With r2SCAN, we obtain for a Cd_In center (site 2 of 4) in AsIn7Sb6 in I-4m2, no. 119 (1 in 14) a substitution energy of 0.7 eV. With SCAN+rVV10, we obtain for Se substituting for Te (site 3 of 3) in Sc5SiTe5 in P-1 (1 in 15) (remark: doubtful: it includes the strain energy of another functional's geometry) a substitution energy of -0.9 eV. Calculations on a Ti_Si center in dizirconium silicide (Zr2Si) in I4/mcm, no. 140 (1 in 8) with PBEsol yield a substitution energy of 3.4 eV. Calculations on an In_Zn center in CdTe2Zn in R3m, no. 160 (1 in 7) with PBEsol (remark: doubtful) yield a substitution energy of 0.7 eV. With PET-OMat-S (machine-learned potential), we obtain for Bi substituting for Ni in PdNiGe in P4/nmm (1 in 8) a substitution energy of 4.1 eV. With rVV10, we obtain for a Si_Sn center in GeS2Se2Sn in P21/m, no. 11 (1 in 4) a substitution energy of 0.2 eV. With r2SCAN, we obtain for a Zr_Hf center in HfNi2Si2 in P4/nmm, no. 129 (1 in 8) a substitution energy of -0.3 eV. With r2SCAN+SOC, we obtain for a Zn_Au center in Au3La3Sb4 in I-43d, no. 220 (1 in 12) (remark: doubtful: it includes the strain energy of another functional's geometry) a substitution energy of 1.1 eV. With LDA, we obtain for a Rh_Pt center (site 1 of 2) in Pt2S8SnTi in P2/m, no. 10 (1 in 4) (remark: doubtful: it includes the strain energy of another functional's geometry) a substitution energy of 0.2 eV. With r2SCAN+rVV10, we obtain for a Te_S center (site 1 of 2) in GaO2PS2 in P1, no. 1 (1 in 12) a substitution energy of 1.3 eV. Calculations on a B_N center in C5N3Zr8 in R-3m, no. 166 (1 in 6) with PBEsol yield a substitution energy of 3.0 eV. With HSE06, we obtain for a Cl_Te center (next to 5 Ba and 1 Ca) in Ba3CaTe4 in Cmmm, no. 65 (1 in 16) (remark: doubtful: it includes the strain energy of another functional's geometry) a substitution energy of 0.0 eV. With r2SCAN+rVV10, we obtain for Co substituting for Hg in HgTe in F-43m (1 in 16) a substitution energy of 0.4 eV. Calculations on a Si_Zn center in LiNbO3-type zinc metagermanate (1 in 8) with PBEsol yield a substitution energy of -0.9 eV. With SevenNet-l3i5 (machine-learned potential), we obtain for a Zn_Mn center in Co2MnSn in Fm-3m, no. 225 (1 in 8) a substitution energy of 0.6 eV. Calculations on a Mg_Li center in KLi2LuSb2 in P-3m1, no. 164 (1 in 18) with LDA (remark: doubtful: it includes the strain energy of another functional's geometry) yield a substitution energy of 1.0 eV.